[DFT (r2SCAN)] tetragonal Ga2Mn3Zn in P4/mmm, #123: electrons per atom (filled shells, Mn 3d) = 5.8, band centre from the Fermi level (filled shells, Mn 3d) = -2.60 eV, electrons per atom (filled shells, Zn 3d) = 9.9, band centre from the Fermi level (filled shells, Zn 3d) = -7.48 eV, electrons per atom (filled shells, Ga 4s) = 1.2, band centre from the Fermi level (filled shells, Ga 4s) = -7.20 eV
[r2SCAN+U+rVV10] triclinic C2H14Mn2N2O10P2 in P1, #1: bulk over shear modulus = 3.00, longitudinal sound speed = 5.68 km/s, transverse sound speed = 2.73 km/s, mean sound speed = 3.07 km/s, Debye temperature = 449 K, minimum lattice thermal conductivity = 1.5 W/(m K)
[DFT (r2SCAN)] tetragonal Pd3Zn2 in P4/mmm, #123: plasma frequency = 6.19 eV, rms Fermi velocity = 8.72 ×10⁵ m/s, resistivity times mean free path = 11.7 ×10⁻¹⁶ Ω m², lowest plasma frequency = 6.07 eV, highest plasma frequency = 6.44 eV, resistivity times mean free path along best axis = 11.4 ×10⁻¹⁶ Ω m²
[r2SCAN+U] monoclinic Mn2O6Zr in C2/m, #12: distance to the next valence band of its spin = 0.00 eV
[DFT (r2SCAN)] orthorhombic CoLa2Si3 in Fmmm, #69: shear modulus = 63.5 GPa, Young's modulus = 154 GPa, Poisson ratio = 0.21, density = 5.47 g/cm³, hydrostatic bulk modulus = 88.5 GPa, universal anisotropy index = 0.12
[r2SCAN shifted to the HSE06 gap with spin–orbit coupling] trigonal BaO6UZr in P-31c, #163: onset of direct absorption at 1 per μm = 3.95 eV, computed onset above band gap = 0.17 eV, onset of direct absorption at 10 per μm = 4.83 eV, direct absorption at 589 nm = 0.00 per μm, efficiency of an ideal solar cell 0.5 μm thick by direct absorption = 0.1 %
[DFT (r2SCAN)] tetragonal CaGe2IrPt in I-4m2, #119: field gradient Vzz (Ca) = -1.19 ×10²¹ V/m², field gradient's asymmetry (Ca) = 0.00, quadrupole coupling size (Ca) = 1.18 MHz, highest NQR line (Ca) = 0.252 MHz, field gradient Vzz (Ge) = -3.35 ×10²¹ V/m², field gradient's asymmetry (Ge) = 0.28
[DFT (r2SCAN)] monoclinic CoLa2Si2 in C2/m, #12: nearest neighbours (Co–Si) = 2.36 Å, nearest neighbours (La–Co) = 2.97 Å